a free-standing (112) film of 8 cation layers cut from tetragonal (P42/nmc) Hf0.5Zr0.5O2, indexed on a 3.6 × 3.6 × 5.2 Å cell, Hf and Zr in alternate planes, with 1 × (O replaced by 2 F) on each face per 37 Å² cell | r2SCAN+rVV10 (remark: not checked against measurements; it may have no barrier to the lower form; only metastable) | mean bond length of F bound to 1 cation (at the face with the lower vacuum level) 1.93 Å | mean Bader charge of F bound to 1 cation (at the face with the lower vacuum level) -0.71 e | avg. O bond length (O CN = 3, lower-E_vac side) 2.10 angstrom | average Bader charge of O bonded to 3 cations at the surface with the lower vacuum level -1.30 e
GaAl3P4 in P-43m, Ga-site W, chemically ordered alloy | DFT-HSE06 | highest stable charge state 1 e | q_min (lowest stable charge state) -1 e
BeO in P6_3mc, WZ, (10-10)[-12-10] shear loading, other σij = 0 | DFT-r2SCAN | shear stress based on instantaneous area at a shear strain γ of 1.4% 2.31 GPa | shear stress based on instantaneous area at a shear strain γ of 3.5% 5.75 GPa | shear stress based on instantaneous area at a shear strain γ of 7% 11.2 GPa | shear stress based on instantaneous area at a shear strain γ of 10.5% 16.2 GPa | shear stress based on instantaneous area at a shear strain γ of 14% 20.4 GPa | shear stress based on instantaneous area at a shear strain γ of 17.5% 23.8 GPa
(Al, Ta)-codoped t-Hf0.5Zr0.5O2 (P42/nmc) with dopants on 6.25% and 6.25% of cation sites, respectively, 0% biaxial strain relative to the polar phase's (001) plane, lowest-energy orientation for this phase, one Hf14Zr14Al2Ta2O64 SQS cell | DFT-r2SCAN (remark: the same calculation in r2SCAN+rVV10 missed its lab check; the tetragonal cell is distorted, and is tetragonal only on average) | relative energy (polar Pca2_1 film = 0) 17.3 meV per formula unit
β-Ga2O3 (010) surface without adsorbates, C atom (in C4F5; bonded to 2 F and C, and to Ga of the surface) of reacted hexafluorobutadiene (split into F (on Ga) and C4F5 (on Ga and O)), 0.73 nm⁻² coverage | r2SCAN ΔSCF on r2SCAN+rVV10 geometries (remark: not checked against measurements; the surface is metastable, as it has a lower form; other products may be lower) | ΔEB(C 1s) relative to C coordinated by 2 F and one C in C4F6 gas -2.23 eV | C 1s BE shift due to initial-state effects (ref. C bound to 2 F and C in C4F6 vapour) -0.75 eV | final-state contribution to the C 1s core-level shift relative to C bonded to 2 F and C in gas-phase C4F6 -1.48 eV
interstitial H in amorphous In-Sn-Zn-O with an In:Sn:Zn atomic ratio of 3:1:2, structure 6, 145 atoms per cell | DD-PBE0 + transition-state theory with r2SCAN prefactors (remark: a learned potential made the glass; the activation energy is too high, to judge by measurements on In-Ga-Zn oxides) | activation energy for defect diffusion (charge +1, 100–400 °C) 1.13 eV | common logarithm of the pre-exponential diffusion constant D₀ in cm² s⁻¹, charge state +1, 100 to 400 °C -1.2
amorphous indium zinc oxide with an atomic In:Zn ratio of 1:2, Zn atom (bonded to 3 O and 1 H; to 4 O without the defect; 1.83 Å from the defect) at an O vacancy holding one H (charge +1; as H on metal; the missing O was bonded to 4 Zn; nearest metals Zn at 1.9 Å, Zn at 1.9 Å, Zn at 2.4 Å, Zn at 3.1 Å and Zn at 3.2 Å) | LAK on r2SCAN geometries (remark: such values missed their lab check; a learned potential made the glass) | ⁶⁷Zn quadrupolar coupling constant C_Q -25.4 MHz
gaseous SeMe(NEt2), name: (diethylamido)(methyl)selenium | r2SCAN-D4//ωB97X-D3(BJ) (remark: not checked against measurements) | vertical ionization energy 7.97 eV | adiabatic electron affinity (AEA) with the anion as a loose complex of fragments 0.47 eV | vertical detachment energy (VDE) of the anion as a loosely bound fragment complex 2.28 eV
gas-phase ligand exchange between RuCl4 and AlI3 to form RuCl3I and AlClI2 | transition-state theory with Eckart tunneling on ωB97M-V//ωB97X-D3(BJ) (remark: not checked against measurements; in ωB97M-V at 300 °C it's limited by collisions, so only an upper bound; a ground state's spin is unsure; overstated, as the saddle lies below the reactants) | log10 of the ratio of reaction rate to collision rate at 100 °C in the high-pressure limit 0.0 | log10 of the ratio of reaction rate to collision rate at 200 °C in the high-pressure limit 0.0 | log10 of the ratio of reaction rate to collision rate at 300 °C in the high-pressure limit 0.0 | log10 of the ratio of reaction rate to collision rate at 400 °C in the high-pressure limit -0.1
amorphous oxide with a metal composition of In:Ga:Zn = 1:2:1, O atom (bonded to 1 In, 1 Ga and 1 Zn; 3.66 Å from the defect) at interstitial H (charge -1; as a hydroxyl; nearest metals Ga at 2.4 Å, Zn at 2.6 Å, In at 3.0 Å, Ga at 3.1 Å and Ga at 3.5 Å) | DFT-r2SCAN (remark: not checked against measurements; a learned potential made the glass; it may ionize in a larger cell; metals trap two of the electrons, and in HSE06 such forms are almost never as stable as charge +1; without the cell's charged background, about 0.2 eV higher per unit of positive charge; with the core hole its sign may differ) | initial-state O 1s core-level binding energy shift relative to the O average in the defect-free film -0.36 eV | initial-state oxygen 1s core-electron binding energy minus that of the same atom without the defect 0.01 eV
α-quartz SiO2 in P3_221, complex formed by Si-site Hf and Si-site Hf, charge +1, spin 1/2, about C1 symmetry, nucleus: Si with 4 O at 1.59 to 1.63 Å, 3.53 Å from the atom with the most spin | DD-PBE0 on HSE06 geometries (remark: the isotropic part lacks core polarization) | ²⁹Si a_iso 2.20 MHz | b(²⁹Si) (A∥ = a + 2b) -0.36 MHz
atomic F adsorbed on Co/Si-terminated CoSi2(110) | detailed balance with unit sticking on rev-vdW-DF2 (remark: this method missed its lab check on binding energies) | log₁₀ of the desorption rate coefficient in s⁻¹ at 200 °C -39.0 | log₁₀ of the desorption rate coefficient in s⁻¹ at 300 °C -29.7 | log₁₀ of the desorption rate coefficient in s⁻¹ at 400 °C -23.2
polar orthorhombic (Pca21) Hf0.5Zr0.5O2 with Ca on 6.25% of the cation sites and compensating vacancies on 3.12% of the O sites, (111) film at -2% biaxial strain, one quasi-random Hf15Zr15Ca2O62 cell, uniform polarization reversal with oxygen crossing the cation planes, through Pbcm | DFT (LDA) (remark: the same calculation in r2SCAN+rVV10 missed its lab check; real films switch at far lower fields) | intrinsic Ec from the steepest slope of the path (forward) 16.6 MV/cm | theoretical intrinsic coercivity from the steepest slope of the polarization-reversal path, backward 18.7 MV/cm
•Ge≡O3 defect near the GeO2/Ge(001) interface, 3.7 Å into the amorphous GeO2 from interface 2, total charge 0, reaction: Ge-H + HCl → Ge-Cl + H2 | DFT-r2SCAN (remark: one path at one site in one model; an end point may not be fully relaxed; not checked against measurements) | reverse activation energy 2.01 eV
anatase TiO2 with 1 Er for Ti and 1 F for O in 16 formula units, lowest arrangement found, stress-free, space group Pm | r2SCAN+rVV10 (remark: not checked against measurements) | avg. bond distance for Ti 1.942 angstrom | shortest nearest-neighbour bond length at Ti sites 1.851 angstrom | Ti-site ECoN 5.8 | maximum deviation of titanium from its ideal crystallographic position 0.18 angstrom | avg. bond distance for Er 2.172 angstrom | shortest nearest-neighbour bond length at Er sites 2.096 angstrom
amorphous In-Zn oxide (In:Zn = 1:5), O atom (bonded to 4 Zn; 3.36 Å from the defect) at an O vacancy (charge +2; the missing O was bonded to 1 In and 3 Zn; nearest metals Zn at 2.4 Å, Zn at 2.5 Å, Zn at 2.7 Å, Zn at 3.1 Å and In at 3.1 Å) | HSE06 on r2SCAN geometries (remark: such values missed their lab check; a learned potential made the glass; includes a lasting rearrangement of the glass; the sign means little, as η is near 1) | ¹⁷O NMR quadrupolar coupling parameter C_Q -2.69 MHz